{"formula": "Mg6As3P", "sg": "R-3m", "xc": "PET-MAD-S 1.6 (machine-learned potential)", "remark": "without LO-TO splitting", "highest zone-center phonon frequency [cm-1]": 374}
{"formula": "Nb3W3C5 (niobium tungsten carbide)", "sg": "Cm", "case": "+1.6% biaxial strain parallel to (001)", "xc": "DFT-PBEsol", "density of states within about 0.4 eV of the Fermi level [states/eV per atom]": 0.404}